DFT results

With optB88-vdW, we obtain for a (11-20) slab of LuTlPo2 (space group R-3m) (13.2 Å thick film) a surface energy per unit area of 0.5 J/m2.

With MACE-MPA-0 (machine-learned potential), we obtain for the (110) surface of AgAlO2 (space group I-42d) (7.0 Å film) a surface energy per unit area of 1.2 J/m2.